Calculated properties

We ran HSE06 on Al_In with added H near the a-HfO2/a-In3GaZn2O8 interface (3.3 Å into the amorphous In3GaZn2O8 from interface 1) (remark: one site in one model; the glass itself may hold the carrier; includes a wider rearrangement of the stack; its depth differs with its charge; this method missed its lab check) and found that its (+3/+1) charge transition level above the a-In3GaZn2O8 VBM is 0.59 eV.